First-principles data

At the PBE level, a (11-20) slab of elemental mercury (space group P6/mmm, no. 191) (5.6 Å film) shows an average distance from each atom to its closest neighbor of 3.312 angstrom, a film thickness (nucleus to nucleus) of 3.432 angstrom and a minimum distance between any two atoms of 3.312 angstrom.
At the PBEsol level, a (110) slab of NbVO4 (niobium vanadium oxide) (space group I4_1md, no. 109) (7.0 Å film) shows an average distance from each atom to its closest neighbor of 1.879 angstrom, a film thickness (nucleus to nucleus) of 6.671 angstrom and a minimum distance between any two atoms of 1.820 angstrom.
According to PBE, a (100) slab of Ni2AlSb (nickel aluminum antimonide) (space group Pmn2_1, no. 31) (5.8 Å film) has an average distance from each atom to its closest neighbor of 2.455 angstrom, a film thickness (nucleus to nucleus) of 4.460 angstrom and a minimum distance between any two atoms of 2.399 angstrom.
According to PBEsol, a (11-20) slab of ordered In0.5Ga0.5As0.5Sb0.5 (space group P3m1, no. 156) (8.6 Å film) has an average distance from each atom to its closest neighbor of 2.558 angstrom, a film thickness (nucleus to nucleus) of 7.590 angstrom and a minimum distance between any two atoms of 2.452 angstrom.
According to PBEsol, a (010) slab of ordered W0.5Mo0.5 (space group Cmmm, no. 65) (11.1 Å film) has an average distance from each atom to its closest neighbor of 2.662 angstrom, a film thickness (nucleus to nucleus) of 8.731 angstrom and a minimum distance between any two atoms of 2.643 angstrom.
According to PBEsol, a (10-11) slab of rhombohedral bismuth (18.6 Å film) has an average distance from each atom to its closest neighbor of 3.089 angstrom, a film thickness (nucleus to nucleus) of 16.81 angstrom and a minimum distance between any two atoms of 3.086 angstrom.
According to PBEsol, a (10-10) slab of Ti4Al2CN (space group P-3m1, no. 164) (7.8 Å film) has an average distance from each atom to its closest neighbor of 2.211 angstrom, a film thickness (nucleus to nucleus) of 6.896 angstrom and a minimum distance between any two atoms of 2.012 angstrom.
According to PBE, a (10-11) slab of magnesium metal (space group R-3m, no. 166) (11.0 Å film) has an average distance from each atom to its closest neighbor of 3.139 angstrom, a film thickness (nucleus to nucleus) of 9.157 angstrom and a minimum distance between any two atoms of 3.135 angstrom.
At the PBEsol level, the (100) surface of Zr2Co2In (space group P4/mbm) (3.5 Å film) shows an average distance from each atom to its closest neighbor of 2.424 angstrom, a film thickness (nucleus to nucleus) of 2.382 angstrom and a minimum distance between any two atoms of 2.402 angstrom.
According to PBE, the (111) surface of Pt (space group Fm-3m) (4.6 Å film) has an average distance from each atom to its closest neighbor of 2.805 angstrom, a film thickness (nucleus to nucleus) of 2.314 angstrom and a minimum distance between any two atoms of 2.805 angstrom.
At the PBEsol level, a (100) slab of TiVO4 (titanium vanadium oxide) (space group Pmn2_1, no. 31) (7.4 Å film) shows an average distance from each atom to its closest neighbor of 1.760 angstrom, a film thickness (nucleus to nucleus) of 5.957 angstrom and a minimum distance between any two atoms of 1.699 angstrom.
At the PBE level, a (11-20) slab of HfNbCrN3 (hafnium niobium chromium nitride) (space group P3m1, no. 156) (7.9 Å film) (remark: doubtful) shows an average distance from each atom to its closest neighbor of 2.025 angstrom, a film thickness (nucleus to nucleus) of 6.458 angstrom and a minimum distance between any two atoms of 1.855 angstrom.
At the PBEsol level, a (100) slab of ScTaB2 (scandium tantalum boride) (space group Pmn2_1, no. 31) (4.7 Å film) shows an average distance from each atom to its closest neighbor of 2.051 angstrom, a film thickness (nucleus to nucleus) of 3.507 angstrom and a minimum distance between any two atoms of 1.739 angstrom.
According to PBEsol, a (0001) slab of dhcp aluminum (4.7 Å film) has an average distance from each atom to its closest neighbor of 2.834 angstrom, a film thickness (nucleus to nucleus) of 2.382 angstrom and a minimum distance between any two atoms of 2.834 angstrom.
At the r2SCAN+D3(BJ) level, a sheet of Mo3WS4Se4 (space group R3m) (2 layers) shows an average distance from each atom to its closest neighbor of 2.444 angstrom, a height difference Δz between the highest and lowest atoms of 9.562 angstrom and an average layer spacing d_avg of 6.342 angstrom.
According to PBEsol, a (010) slab of TaVO5 (tantalum vanadium oxide) (space group P2_1/m, no. 11) (7.4 Å film) has an average distance from each atom to its closest neighbor of 1.773 angstrom, a film thickness (nucleus to nucleus) of 6.299 angstrom and a minimum distance between any two atoms of 1.607 angstrom.
At the PBEsol level, a (11-20) slab of PbCdTe2 (lead cadmium telluride) (space group R-3m, no. 166) (4.4 Å film) shows an average distance from each atom to its closest neighbor of 2.822 angstrom, a film thickness (nucleus to nucleus) of 2.432 angstrom and a minimum distance between any two atoms of 2.774 angstrom.
According to PBEsol, the (10-10) surface of CoAl (space group R-3m) (3.9 Å film) has an average distance from each atom to its closest neighbor of 2.348 angstrom, a film thickness (nucleus to nucleus) of 2.700 angstrom and a minimum distance between any two atoms of 2.319 angstrom.
At the PBE+D3(BJ) level, a nanosheet of AlNbTe4 (aluminum niobium telluride) (space group P2/m, no. 10) (1 layer) shows an average distance from each atom to its closest neighbor of 2.765 angstrom, a height difference Δz between the highest and lowest atoms of 3.544 angstrom, a unit-cell edge length a of 3.600 angstrom and a b of 6.814 angstrom.
According to PBE, a (100) slab of Ni2GaAs (nickel gallium arsenide) (space group Pmn2_1, no. 31) (5.2 Å film) has an average distance from each atom to its closest neighbor of 2.334 angstrom, a film thickness (nucleus to nucleus) of 3.580 angstrom and a minimum distance between any two atoms of 2.317 angstrom.
At the PBE level, a sheet of Bi3SbS6 shows an average distance from each atom to its closest neighbor of 2.617 angstrom, a height difference Δz between the highest and lowest atoms of 5.393 angstrom, a unit-cell edge length a of 3.997 angstrom, a b of 10.65 angstrom, a mean bond length at the Sb site for 3-fold coordination of 2.625 angstrom and a mean bond length at the Bi site for 3-fold coordination of 2.678 angstrom.
At the PBEsol level, a (001) slab of platinum(IV) sulfide (space group Pnnm, no. 58) (9.2 Å film) shows an average distance from each atom to its closest neighbor of 2.249 angstrom, a film thickness (nucleus to nucleus) of 7.167 angstrom and a minimum distance between any two atoms of 2.118 angstrom.
At the r2SCAN level, a (100) slab of alpha-cristobalite silicon dioxide (5.0 Å film) shows an average distance from each atom to its closest neighbor of 1.621 angstrom, a film thickness (nucleus to nucleus) of 2.119 angstrom and a minimum distance between any two atoms of 1.607 angstrom.
At the PBE level, a (100) slab of η2-AlCu (15.9 Å film) shows an average distance from each atom to its closest neighbor of 2.470 angstrom, a film thickness (nucleus to nucleus) of 14.56 angstrom and a minimum distance between any two atoms of 2.359 angstrom.
According to PBEsol, a slab model of the (110) surface of MgTaN2 (magnesium tantalum nitride) (about 9 Å thick ({100} on the underlying cubic axes), with Cd for the outermost Mg) has an average distance from each atom to its closest neighbor of 2.127 angstrom, a height difference Δz between the highest and lowest atoms of 8.165 angstrom and a distance from a substituted site to the nearest host atom in the film of 2.267 angstrom.
According to PBEsol, a (11-20) slab of ordered Hf0.75Zr0.25N (space group R-3m, no. 166) (6.4 Å film) has an average distance from each atom to its closest neighbor of 2.150 angstrom, a film thickness (nucleus to nucleus) of 4.645 angstrom and a minimum distance between any two atoms of 2.115 angstrom.
According to rev-vdW-DF2, a nanosheet of graphite (carbon) (space group P6_3/mmc, no. 194) (2 layers) has an average distance from each atom to its closest neighbor of 1.423 angstrom, a height difference Δz between the highest and lowest atoms of 3.367 angstrom and an average layer spacing d_avg of 3.367 angstrom.
According to PBEsol, a (010) slab of ordered Mg0.25Cd0.5Zn0.25S (space group Cm, no. 8) (6.0 Å film) has an average distance from each atom to its closest neighbor of 2.365 angstrom, a film thickness (nucleus to nucleus) of 4.477 angstrom and a minimum distance between any two atoms of 2.242 angstrom.
At the PBEsol level, a (0001) slab of β-silicon nitride (4.4 Å film) shows an average distance from each atom to its closest neighbor of 1.676 angstrom, a film thickness (nucleus to nucleus) of 3.635 angstrom and a minimum distance between any two atoms of 1.619 angstrom.
According to PBEsol, a (001) slab of theta-aluminium oxide (21.9 Å film) has an average distance from each atom to its closest neighbor of 1.780 angstrom, a film thickness (nucleus to nucleus) of 20.84 angstrom and a minimum distance between any two atoms of 1.709 angstrom.
At the PBE level, a (11-20) slab of ordered Hf0.5Ti0.5SiC2 (space group P3m1, no. 156) (4.9 Å film) shows an average distance from each atom to its closest neighbor of 1.896 angstrom, a film thickness (nucleus to nucleus) of 3.594 angstrom and a minimum distance between any two atoms of 1.787 angstrom.
At the PBE level, the (100) surface of Pd2Ni3 (space group C2/m) (3.7 Å film) shows an average distance from each atom to its closest neighbor of 2.503 angstrom, a film thickness (nucleus to nucleus) of 2.852 angstrom and a minimum distance between any two atoms of 2.500 angstrom.